Q: What does r2SCAN+rVV10 give for the reaction O-H* + WF6 → O-WF5* + HF on amorphous SiO2 with 4.1 OH per nm² (1.45 nm² cell) (remark: one patch of a glass that a learned potential made; the slab has a lower form)?
A: The W–O bond length of the newly formed bond in the product is 1.87 angstrom.

Q: What does r2SCAN+rVV10 give for the reaction O-H* + WF6 → O-WF5* + HF (first ligand exchange) on Ge(100)-2×1 covered by OH and H (one each per dimer), same-side OH arrangement along the dimer row (slab model with a 1.28 nm² lateral cell)?
A: The length of the newly formed W-O bond in the product is 1.80 angstrom.

Q: What does r2SCAN+rVV10 give for the reaction O-H* + WF6 → O-WF5* + HF on disordered RuO2 on Ru(0001) with an OH density of 3.8 nm⁻² (ruthenium native-oxide model) (1.57 nm² of surface per supercell) (remark: one patch of a glass that a learned potential made; other bonds change too)?
A: The W–O bond length of the newly formed bond in the product is 1.82 angstrom.

Q: What does r2SCAN+rVV10 give for the reaction O-H* + WCl5 → O-WCl4* + HCl on amorphous Al2O3 with 7.2×10¹⁴ OH/cm² (1.11 nm² of surface per supercell) (remark: one patch of a glass that a learned potential made; the slab has a lower form)?
A: The W–O bond length of the newly formed bond in the product is 1.74 angstrom.